* tetragonal Bi₂SSc₂Sr₂ (No. 139): HISS density of electronic states g(E) within roughly 0.4 eV on either side of the Fermi level 0.780 states/eV per atom
* hexagonal LaPPd (No. 194), substitutional Ag on the Pd site, substituted fraction x = 1/8: r2SCAN-L (remark: doubtful) density of electronic states g(E) within roughly 0.4 eV on either side of the Fermi level 0.525 states/eV per atom
* hexagonal tungsten mononitride (No. 186), substitutional Bi on the W site (site 2 of 2), substituted fraction x = 1/16: r²SCAN density of electronic states g(E) within roughly 0.4 eV on either side of the Fermi level 0.370 states/eV per atom
* monoclinic C₅Hf₅NTi (No. 10), neutral interstitial N, 24-atom supercell: PBEsol density of electronic states g(E) within roughly 0.4 eV on either side of the Fermi level 0.224 states/eV per atom
* monoclinic CGe₂Si₃ (No. 8): HSE03 density of electronic states g(E) within roughly 0.4 eV on either side of the Fermi level 0.021 states/eV per atom
* Sr2CaIr (Pnma), neutral Xe interstitial, 32-atom cell: r2SCAN+SOC density of electronic states g(E) within roughly 0.4 eV on either side of the Fermi level 0.535 states/eV per atom
* orthorhombic AlCZr₃ (No. 63): r2SCAN+SOC density of electronic states g(E) within roughly 0.4 eV on either side of the Fermi level 0.641 states/eV per atom
* tetragonal Cu₆O₈Zn (No. 139), substitutional F on the O site, substituted fraction x = 1/16: PBEsol density of electronic states g(E) within roughly 0.4 eV on either side of the Fermi level 0.479 states/eV per atom
* Ba6GaBiSb (P-6): SCAN density of electronic states g(E) within roughly 0.4 eV on either side of the Fermi level 0.960 states/eV per atom
* tetragonal Al₂NiPt (No. 119), substitutional Ag on the Pt site, substituted fraction x = 1/9: PBEsol density of electronic states g(E) within roughly 0.4 eV on either side of the Fermi level 0.247 states/eV per atom
* cubic NZr₄ (No. 221), neutral N vacancy, 40-atom supercell: HSE06 density of electronic states g(E) within roughly 0.4 eV on either side of the Fermi level 0.721 states/eV per atom
* CoNiCu2 (P3m1): optB86b-vdW density of electronic states g(E) within roughly 0.4 eV on either side of the Fermi level 0.767 states/eV per atom, spin polarisation of the electronic states near the Fermi level -34.12 %, maximum local spin moment 1.618 μ_B
* rhombohedral CoRu₃Ta₂ (No. 166): PBEsol density of electronic states g(E) within roughly 0.4 eV on either side of the Fermi level 1.195 states/eV per atom
* hexagonal Ca₃Sn (No. 176): PBEsol density of electronic states g(E) within roughly 0.4 eV on either side of the Fermi level 0.441 states/eV per atom
* monoclinic Ga₃K₂NaTe₆ (No. 12): OFR2 density of electronic states g(E) within roughly 0.4 eV on either side of the Fermi level 0.313 states/eV per atom
* orthorhombic AlAsGa₂N₂ (No. 44), substitutional In on the Al site, substituted fraction x = 1/5: mBEEF density of electronic states g(E) within roughly 0.4 eV on either side of the Fermi level 0.075 states/eV per atom